Computed values

LAK run on InGaAl2N4 (#6) finished: volume = 12 Å³/atom
PBE+D3(BJ) run on WNbS2Se2 (#156) finished: density of states within about 0.4 eV of the Fermi level = 0.382 states/eV per atom